{"formula": "AlH(CH3)2* + CuI* → AlH(CH3)2I* + Cu* on Al/Cu-terminated θ-CuAl2(101)", "xc": "rev-vdW-DF2", "transition-state Cu–I bond length for the bond being broken [angstrom]": 2.73, "r(Al···I) of the newly forming bond in the transition structure [angstrom]": 3.02, "ν_imag of the transition state (magnitude, slab frozen) [cm-1]": 10, "net Bader charge of the adsorbate at the transition state [e]": -1.50, "change in forward activation energy on including zero-point energy [eV]": -0.01}